thermal ALD of Ir on Ir(211) from Ir(acac)(CO)2, then N2H4 (doses: 10 Pa for 2 s then 100 Pa for 10 s, with 5 s purges, acac: acetylacetonate) was studied in a mean-field microkinetic model on r²SCAN+rVV10//rev-vdW-DF2 (worse than guessing on published processes) (remark: this model missed its lab check; every site acts as a step edge in the model; the precursor already loosens a ligand as it lands; the model has no sink for the precursor's carbon, so any that stays limits growth; no growth of Ir, with solid C favoured; that may be false, as this functional puts deposition too far uphill), where its net Ir growth per cycle (200 °C) equals 0.077 atoms/nm². Within a mean-field microkinetic model on rev-vdW-DF2 (worse than guessing on published processes), IrSi thermal ALD (IrH(PF₃)₄ → SiH₃Cl pulse sequence) on IrSi(011) (Si-terminated, b < a < c) (doses: 10 Pa for 2 s then 100 Pa for 10 s, with 5 s purges) (remark: this model missed its lab check; growth from the precursor alone may be false; saturation is unsure, as dense layers rebuild the surface; no growth of IrSi, with solid SiP favoured; that may be false, as this functional puts deposition too far uphill) is found to have a net Ir growth per cycle (200 °C) of 0.00 atoms/nm², a net Si growth per cycle (200 °C) of 0.00 atoms/nm², a net Ir growth per cycle (400 °C) of 0.0055 atoms/nm² and a net Si growth per cycle (400 °C) of 0.0092 atoms/nm².